geminal-silanol-terminated α-quartz SiO<sub>2</sub>(0001) (9.7 OH nm⁻²), etch step (*O)Si(OH)3 + H3PO4(g) → *OH + Si(OH)3(OPO(OH)2)(g) (H3PO4 breaking the last Si-O back bond; once the site has reacted with 1 H2O), in-plane cell area of 1.44 nm²; rev-vdW-DF2//r2SCAN+rVV10 (remark: r2SCAN+rVV10 missed its lab check on barriers; a barrierless path may exist; a higher saddle may lie on the way); activation energy from the adsorbed state: 1.50 eV; E<sub>TS</sub> (relative to separated reactants): 0.37 eV; transition-state energy relative to the adsorbed products: 1.21 eV; overall reaction barrier, taken as the greatest climb from any state to a later one on the energy profile including desorption: 1.64 eV
otherwise H-covered Si(001)-2×1, reaction CH3* + H* → CH4(g) (recombinative desorption) at neighbouring atoms of two dimers in one row (Si-CH3 and Ge-H), 2.36 nm² cell; HSE06-D3(BJ)//r2SCAN+rVV10 (remark: r2SCAN+rVV10 missed its lab check on barriers; a state with two lone dangling bonds may have a lower, spin-polarized form); E<sub>a</sub>: 2.80 eV; barrier for the back reaction of the adsorbed products: 1.11 eV
H-terminated Si(100)-(2×1), one H per dimer atom, etch step (*Si)Si(OH)3 + H2O(g) → *SiH + Si(OH)4(g) (H2O breaking the last Si-Si back bond; once the site has reacted with 2 H2O), cell area 1.18 nm²; rev-vdW-DF2//r2SCAN+rVV10 (remark: r2SCAN+rVV10 missed its lab check on barriers; a higher saddle may lie on the way); activation energy from the adsorbed state: 1.39 eV; E<sub>TS</sub> relative to the separated reactants: 0.98 eV; E<sub>TS</sub> − E<sub>products</sub>(ads): 2.31 eV
β-phase Si<sub>3</sub>N<sub>4</sub>(0001) with surface group densities of 6.0 nm⁻² (NH<sub>2</sub>) and 6.0 nm⁻² (NH), reaction N-H* + N-HfCl3* → (N)2HfCl2* + HCl (later ligand exchange; following N-H* + HfCl4 → N-HfCl3* + HCl; the grafted Hf is bonded to one N and three NH2 of the surface), surface supercell of 1.50 nm²; RPBE//r2SCAN+rVV10 (remark: r2SCAN+rVV10 missed its lab check on barriers); E<sub>a</sub>: 0.95 eV; barrier for the back reaction of the adsorbed products: 0.16 eV; energetic span of the reaction path, desorption included (largest rise from any state to a later one): 0.95 eV
clean Si(001)-2×1 with one P atom just underneath the site, reaction SiH2Cl2(g) → SiHCl2* + H* (dissociative adsorption) at the two atoms of one dimer (bare Si and bare Si), surface supercell of 2.36 nm²; HSE06-D3(BJ)//r2SCAN+rVV10 (remark: r2SCAN+rVV10 missed its lab check on barriers; its electronic state is in doubt); activation energy from the adsorbed state: 0.20 eV; TS energy vs. separated reactants: -0.37 eV; reverse barrier height E<sub>b</sub>,rev: 2.22 eV; E<sub>a</sub>,overall (largest energy increase from any state to a later one): 0.20 eV
clean (110) facet of W, reaction SiH3(nBu) → C4H11Si* + H* (by C-H scission; SiH3(nBu) = butylsilane), supercell area of 1.13 nm²; RPBE//r2SCAN+rVV10 (remark: r2SCAN+rVV10 missed its lab check on barriers; a lower path may exist); activation barrier from the adsorbed state: 1.13 eV; apparent activation energy relative to the separated reactants: -0.76 eV
otherwise H-passivated GaN(0001) slab in which one In replaces the nearest like top-layer atom not bonded to the reactive site, reaction CH3* + H* → CH4(g) (recombinative desorption) at two neighbouring top atoms (Ga-CH3 and Ga-H), H adatoms at 0.75 per surface atom, 1.05 nm² cell; RPBE//r2SCAN+rVV10 (remark: r2SCAN+rVV10 missed its lab check on barriers); E<sub>a</sub>: 2.37 eV; barrier for the back reaction of the adsorbed products: 0.71 eV
amorphous HfO<sub>2</sub> surface bearing 6.7 OH groups per nm², reaction O-H* + O-Hf(NMe2)3* → (O)2Hf(NMe2)2* + HNMe2 (later ligand exchange; following O-H* + Hf(NMe2)4 → O-Hf(NMe2)3* + HNMe2; the grafted Hf is bonded to one O and one OH of the surface), surface supercell of 1.19 nm²; ωB97M-V//r2SCAN+rVV10 (remark: r2SCAN+rVV10 missed its lab check on barriers; one patch of a glass that a learned potential made); E<sub>a</sub>: 0.05 eV; barrier for the back reaction of the adsorbed products: 0.90 eV; energetic span of the reaction path, desorption included (largest rise from any state to a later one): 0.70 eV
otherwise H-passivated 4H-SiC(11-20), reaction SiH4(g) → SiH3* + H* (dissociative adsorption; SiH3 goes to the C atom and H to the Si atom) at two bonded surface atoms (bare Si and bare C), surface supercell of 1.07 nm²; RPBE//r2SCAN+rVV10 (remark: r2SCAN+rVV10 missed its lab check on barriers); activation energy from the adsorbed state: 0.21 eV; TS energy vs. separated reactants: 0.38 eV; reverse barrier height E<sub>b</sub>,rev: 2.19 eV; E<sub>a</sub>,overall (largest energy increase from any state to a later one): 0.38 eV
bare Mo(110), reaction Ru(EtCp)(NC4H4) → Ru(EtCp)* + NC4H4* (Ru(EtCp)(NC4H4) = (ethylcyclopentadienyl)(pyrrolyl)ruthenium), 1.12 nm² cell; rev-vdW-DF2//r2SCAN+rVV10 (remark: r2SCAN+rVV10 missed its lab check on barriers; a higher saddle may lie on the way; the adsorbed molecule has a nearly broken bond); activation barrier from the adsorbed state: 0.25 eV
bare Ru(0001), reaction Ta(NMe2)5 → Ta(NMe2)4* + NMe2* (Ta(NMe2)5 = pentakis(dimethylamido)tantalum), 1.01 nm² cell; optB88-vdW//r2SCAN+rVV10 (remark: r2SCAN+rVV10 missed its lab check on barriers; crowded by its periodic images); activation barrier from the adsorbed state: 0.05 eV; apparent activation energy relative to the separated reactants: -1.54 eV
otherwise Cl-covered Ge(001)-2×1, reaction AsH3(g) → AsH2* + H* (dissociative adsorption) at the two atoms of one dimer (bare Ge and bare Ge), 2.56 nm² cell; HSE06-D3(BJ)//r2SCAN+rVV10 (remark: r2SCAN+rVV10 missed its lab check on barriers); activation energy from the adsorbed state: 0.93 eV; TS energy vs. separated reactants: -0.50 eV; reverse barrier height E<sub>b</sub>,rev: 1.55 eV